Calculated properties

r²SCAN gives Ag4SiGeTe6 in Cm a cell volume per atom of 31 Å³ per atom.